{"formula": "tetragonal perovskite lead(II) titanate", "case": "vanadium dopant on a lead site", "xc": "DD-RSH-CAM", "distance between V and its nearest neighbor O in the +3 charge state [Å]": 1.53, "V off-site displacement, q = +3 [Å]": 1.00, "distance between V and its nearest neighbor O in the +1 charge state [Å]": 1.93, "V off-site displacement, q = +1 [Å]": 0.78, "distance between V and its nearest neighbor O in the 0 charge state [Å]": 2.01, "V off-site displacement, q = 0 [Å]": 0.76}
{"formula": "a-GaZnO (Ga:Zn = 1:1)", "case": "O atom (neighbours Ga at 1.84 Å (which has 3 O), Ga at 1.84 Å (4 O), Ga at 1.92 Å (5 O); 3.07 Å from the defect) at an O vacancy (charge +1; the missing O was bonded to 2 Ga and 1 Zn; nearest metals Ga at 1.6 Å, Ga at 2.0 Å, Zn at 2.4 Å, Zn at 3.1 Å and Zn at 3.2 Å)", "xc": "LAK on r2SCAN geometries", "remark": "not checked against measurements; a learned potential made the glass; this form is never the stable one in HSE06", "Fermi contact coupling A_iso of ¹⁷O [MHz]": -49.2, "¹⁷O hyperfine tensor eigenvalue closest to zero [MHz]": -37.3, "¹⁷O hyperfine tensor eigenvalue of second-largest magnitude [MHz]": -37.8, "largest-magnitude principal value of the ¹⁷O hyperfine tensor [MHz]": -72.5}
{"formula": "cleavage of AlBrI3* into AlI3* + Br* on a D0₂₃ ZrAl3(110) slab terminated by Al", "xc": "harmonic transition-state theory on RPBE//rev-vdW-DF2", "remark": "only an estimate, as no saddle converged; further bonds break past the saddle", "log10 k_fwd (s⁻¹) at 200 °C": 5.4, "log10 k_fwd (s⁻¹) at 300 °C": 6.7, "log10 k_fwd (s⁻¹) at 400 °C": 7.5, "log10 of the reverse rate coefficient in s⁻¹ per surface site at 300 °C, for unit coverages of the reacting species": -2.5}
{"formula": "InAlP2 (P-4m2) with 6.25% of the P sites occupied by Se (1.4×10²¹ cm⁻³)", "case": "ordered alloy, neutral dopants in a periodic supercell, undoped r2SCAN lattice parameters, without SOC", "xc": "LAK on r2SCAN geometries", "remark": "the same calculation in HSE06 missed its lab check; the sampled k-points may miss some valleys", "Fermi energy referenced to the VBM [eV]": 2.698, "electron conductivity effective mass [m_e]": 0.481, "ωp (unscreened) [eV]": 1.97}